{"compound": "reaction Mo(C6H6)2* → Mo(cyclo[CCHCHCHCHCH])(C6H6)* + H* on Mo(110) precovered with 4.6 H per nm²", "system": "slab cell with a surface area of 1.75 nm²", "method": "harmonic transition-state theory on rev-vdW-DF2", "remark": "this method missed its lab check on clean surfaces' barriers; may be too fast, as any rise to the separated fragments isn't counted", "log10 of the forward rate constant in s⁻¹ (200 °C)": 6.4, "log10 of the forward rate constant in s⁻¹ (300 °C)": 7.5, "log10 of the forward rate constant in s⁻¹ (400 °C)": 8.4}
{"compound": "gaseous SbOBr", "system": "name: bromooxoantimony", "method": "binary-encounter-Bethe (BEB) theory on Hartree-Fock orbitals with an ωB97M-V threshold", "remark": "not checked against measurements", "total electron-impact ionization cross section at 12 eV [Å²]": 0.370, "total electron-impact ionization cross section at 15 eV [Å²]": 1.71, "total electron-impact ionization cross section at 20 eV [Å²]": 3.94, "total electron-impact ionization cross section at 30 eV [Å²]": 6.79, "total electron-impact ionization cross section at 50 eV [Å²]": 8.91, "total electron-impact ionization cross section at 70 eV [Å²]": 9.24}
{"compound": "ScPtIn", "space_group": "P-62m", "system": "r2SCAN structure", "method": "r2SCAN+SOC + Boltzmann transport with a constant relaxation time", "remark": "the same calculation in r2SCAN missed its lab check on Hall coefficients for a constant mean free path; so anisotropic that a polycrystal's value can lie far from the mean", "ordinary weak-field Hall coefficient at 295 K (negative if electron-like) (field along a) [×10⁻¹⁰ m³/C]": 1.86, "ordinary weak-field Hall coefficient at 295 K (negative if electron-like) (field along c) [×10⁻¹⁰ m³/C]": 16.4, "ordinary weak-field Hall coefficient at 295 K (negative if electron-like) (averaged over directions) [×10⁻¹⁰ m³/C]": 6.72}
{"compound": "slab model of the monoclinic Hf0.5Zr0.5O2 (110) surface (P21/c, free-standing, 8 cation layers)", "system": "alternating Hf/Zr layers, coverage of 5 H2O per 38 Å² surface cell on each side", "method": "r2SCAN+rVV10", "remark": "not checked against measurements; some molecules are loosely bound and turn easily; sensitive to the arrangement of H; the k-mesh can miss a band edge", "electron affinity (from the bulk band edge, face with the higher vacuum level) [eV]": 2.52, "electron affinity (from the bulk band edge, face with the lower vacuum level) [eV]": 2.28}
{"compound": "gaseous AsCl(OtBu)", "system": "name: (tert-butoxo)chloroarsenic", "method": "ωB97M-V//ωB97X-D3(BJ)", "remark": "not checked against measurements", "adiabatic electron affinity [eV]": 1.38}
{"compound": "oxygen vacancy near the a-HfO2/a-InGaZn4O7 interface", "system": "site with 1 Ga, 1 Hf and 1 Zn neighbors in amorphous InGaZn4O7, 0.6 Å away from interface 1", "method": "HISS", "remark": "one site in one model; one charge is only metastable; the glass itself may hold the carrier; a nearby site is lower; a lower state of another sort isn't counted; includes a wider rearrangement of the stack; not converged with the cell's size; a lower structure may be missing; the same calculation in HSE06 missed its lab check", "transition level above valence band of amorphous InGaZn4O7 (+2/+1) [eV]": 4.17, "transition level above valence band of amorphous InGaZn4O7 (+2/0) [eV]": 3.66}
{"compound": "polar Pca2_1 Hf0.5Zr0.5O2(001) slab between the (0001) faces of two rhenium electrodes shorted together", "system": "hcp rhenium strained onto a cation-ordered film of 8 cation planes, sharp-interface monodomain model, polarization relative to the cubic CaF₂-type structure", "method": "RPBE on r2SCAN+rVV10 geometries", "remark": "the same calculation in HSE06 missed its lab check; the electrode is strained by up to 5.5%", "electron barrier (interface that the polarization points away from) [eV]": 1.48, "electron barrier (interface that the polarization points toward) [eV]": 2.04, "hole barrier (interface that the polarization points away from) [eV]": 2.70, "hole barrier (interface that the polarization points toward) [eV]": 2.14}
{"compound": "hydroxyl-terminated α-Al2O3(0001) at a bridging OH coverage of 15.3 nm⁻²", "system": "surface O atom (bonded to 2 Al, and to Si of the adsorbate; 0.1 Å above the adsorbate-free surface's top heavy atom) beside the adsorbed product of the step O-H* + SiH2I2 → O-SiH2I* + HI, at a coverage of 0.73/nm²", "method": "HSE06 ΔSCF on r2SCAN+rVV10 geometries", "remark": "its lab check passed, but had no case like this; the product may have lower forms", "core-level O 1s binding energy (from the vacuum level of the adsorbate-free surface, calibrated to one measured line) [eV]": 535.24, "core-level O 1s binding-energy shift (relative to the substrate's own line) [eV]": 1.09}
{"compound": "surface step RhF6* + H* → RhF5* + HF* on the Al/Rh-terminated (110) face of RhAl", "method": "r2SCAN+rVV10//rev-vdW-DF2", "remark": "the same calculation in rev-vdW-DF2 missed its lab check; the surface itself rearranges; only an estimate, as no saddle converged; the top lies below the separated reactants or products", "activation barrier from the separately adsorbed reactants [eV]": -0.61}
{"compound": "OH-terminated amorphous SiO2 (4.1 OH nm⁻²)", "system": "band of the Si-H stretch of SiH3 bonded to O (the higher in wavenumber of 2 such; one mode per cell) at the reacting site before the step O-H* + O-SiH3* → (O)2SiH2* + H2 (earlier: SiH3(NiPr2) binds at O-H and loses NiPr2 as HNiPr2), 1.5 nm² per periodic cell", "method": "rev-vdW-DF2", "remark": "such values missed their lab check in r2SCAN+rVV10; one small patch, and a learned potential made the glass", "harmonic wavenumber [cm-1]": 2179}
{"compound": "phosphosilicate glass (PSG) with P:Si = 1:8 (Si32P4O74 model)", "system": "one Ne atom, at one supercell's bottleneck, ringed by 9 Si, 1 P and 10 O atoms and centred 2.15 Å from the nearest atom of the empty host, with a closest Ne–O contact of 2.46 Å", "method": "rev-vdW-DF2 on r2SCAN+rVV10 geometries", "remark": "not checked against measurements; the glass is a bond-switching model", "barrier to permeation (highest point of the easiest path through the glass, relative to the free gas) [eV]": 0.45, "barrier to diffusion (highest point of the easiest path through the glass, relative to the lowest site) [eV]": 0.53}
{"compound": "one molybdenum atom incorporated on the tungsten sublattice of tetragonal WSi2 at 5.1 Å below the silicon-terminated (112) face", "method": "r2SCAN+rVV10 on rescaled rev-vdW-DF2 geometries", "remark": "the same calculation in rev-vdW-DF2 missed its lab check on pure metals", "substitution energy (Mo taken from solid Mo, W returned to solid W) [eV]": -0.52}
{"compound": "scandium trialuminide", "space_group": "Pm-3m, #221", "system": "lanthanum diffusion by exchange with a vacancy, replacing aluminum, with an aluminum-site vacancy as its partner", "method": "PBEsol on r2SCAN geometries", "remark": "not checked against measurements; activation energies built on it missed their lab check", "migration barrier (in all three dimensions) [eV]": 2.25, "top of the highest hop in which the guest moves (above the lowest guest-vacancy pair) [eV]": 2.28}
{"compound": "oxygen vacancy near the a-Al2O3/a-In3GaZn2O8 interface", "system": "at a depth of 1.2 Å in amorphous Al2O3 from interface 1, 3-fold coordinated by Al", "method": "HISS", "remark": "one site in one model; shallow levels aren't counted; a lower structure may be missing", "stable charge across the gap of amorphous In3GaZn2O8 [e]": 2}
{"compound": "elemental silicon", "system": "defect pair of interstitial nitrogen and a substitutional carbon atom (N_i–C_Si), charge -1, Cs symmetry, local vibrational mode: the 3rd highest of 5", "method": "r²SCAN", "isotope shift of the harmonic wavenumber (¹⁵N in place of ¹⁴N at the defect's N) [cm-1]": -2.4, "isotope shift of the harmonic wavenumber (¹³C in place of ¹²C at the defect's C) [cm-1]": -4.7}
{"compound": "the 180° domain wall on (10-10) in wurtzite Zn0.917Be0.083O", "system": "the zigzag inversion boundary IDB*, one random arrangement of 216 sites", "method": "HSE06 on r2SCAN+rVV10 geometries", "remark": "not checked against measurements", "wall energy [mJ/m²]": 144, "mean barrier for the wall to move one step, held flat [mJ/m²]": 240}
{"compound": "pseudomorphic Pd on bare θ-TaN(0001), ending in Ta", "method": "rev-vdW-DF2", "remark": "the same calculation in r2SCAN+rVV10 missed its lab check on wetting", "energy per atom to add monolayer 1 from the unstrained bulk metal (negative if it wets) [eV]": -1.25, "energy per atom to add monolayer 2 from the unstrained bulk metal [eV]": 0.06, "energy per atom to add monolayer 3 from the unstrained bulk metal [eV]": 0.19, "change in surface energy from the first monolayer, against the bulk metal [J/m²]": -2.70, "binding energy per atom of the first monolayer against free atoms (positive if bound) [eV]": 5.28}
{"compound": "gas-phase reaction TaI5 + CH3OH → Ta(CH3O)I4 + HI", "method": "ωB97X-D3(BJ)", "Ta-I distance (reacting bond in the first reactant) [Å]": 2.61, "Ta-I Mayer bond order (reacting bond in the first reactant)": 1.26, "Hirshfeld charge on the Ta in the first reactant [e]": 0.34, "H-O distance (reacting bond in the second reactant) [Å]": 0.96, "H-O Mayer bond order (reacting bond in the second reactant)": 0.98}
{"compound": "gaseous SbH3", "system": "name: antimony trihydride", "method": "B2GP-PLYP-D3(BJ)//ωB97X-D3(BJ)", "remark": "not checked against measurements", "vertical ionization energy [eV]": 9.79, "adiabatic ionization energy [eV]": 9.21}
{"compound": "OSG network (SiCOH) of composition Si32C16O48H32 whose bridging units are 25% CH2", "system": "reaction Si-O + HCl → Si-Cl + H-O of one molecule with one Si-O bond, attack at the Si of one SiO3C1 unit, 1.63 Å bond picked for low saddle-point energy, leaving O shared by 2 Si with a bridging angle of 130°", "method": "rev-vdW-DF2 on r2SCAN+rVV10 geometries", "remark": "barely checked against measurements; the glass is a bond-switching model; probably about 0.2 eV too low, to judge by coupled cluster on molecules; the attacked bond doesn't fully break", "transition-state energy (relative to the free gas and the empty glass) [eV]": 0.78, "activation barrier (from the molecule's lowest state beside the bond) [eV]": 1.26}
{"compound": "4H-carborundum", "space_group": "P63mc, #186", "system": "defect pair of a carbon self-interstitial and boron replacing silicon (C_i–B_Si), 4H crystal, hexagonal (h) silicon lattice site, Q = 0, electron spin 1/2, roughly Cs defect geometry", "method": "DD-PBE0 on HSE06 geometries", "net spin on all the B atoms [electrons]": 0.00, "net spin on all the C atoms [electrons]": 0.78, "net spin on all the Si atoms [electrons]": 0.23}
{"compound": "outward carbon transport at the (111)-oriented palladium surface", "system": "1.7 carbon atoms per square nanometer, reaching the best surface site from the best buried site no deeper than 2.15 Å", "method": "RPBE on rescaled rev-vdW-DF2 geometries", "overall barrier (without zero-point energy) [eV]": 0.79}
{"compound": "bond scission of adsorbed CH2C(O)CHC(CH)O that gives CH2C(O)CHC(C)O* and H* on ruthenium (0001)", "method": "RPBE//rev-vdW-DF2", "remark": "not checked against measurements", "reaction energy (each species adsorbed separately) [eV]": -0.20}
{"compound": "P42/nmc tetragonal ZrO2, La on 18.8% of cation sites, compensating O vacancies on 4.69% of O sites", "system": "unstressed, disorder represented by a single Zr26La6O61 quasirandom cell", "method": "GGA-PBEsol", "remark": "the same calculation in r2SCAN+rVV10 missed its lab check; the tetragonal cell is distorted, and is tetragonal only on average; nearer to cubic than to tetragonal", "energy relative to the monoclinic phase [meV per formula unit]": -88.0}